DFT results

Compound  Symmetry  Method  Formation energy from the elements [eV/atom]  measured
K2W2O7  P21/c  DFT (r2SCAN)  -2.40  -
Ta7In2C6  P-3m1  DFT (r2SCAN)  -0.58  -
AlAs  #186  r²SCAN+rVV10  -0.60  AlAs (cubic, F-43m): formation enthalpy -116.3 kJ/mol (298 K)
Rh₂Ge₃Te₃  #9  r²SCAN+rVV10  -0.32  -
FeSbO₃  #14  r²SCAN+U  -1.53  -
TiRu₃Ga₃  #63  DFT (r2SCAN)  -0.55  -
CsTlTe₂  #15  r²SCAN+rVV10  -0.68  -
CsTaNiAs₂  #119  r²SCAN+rVV10  -0.58  -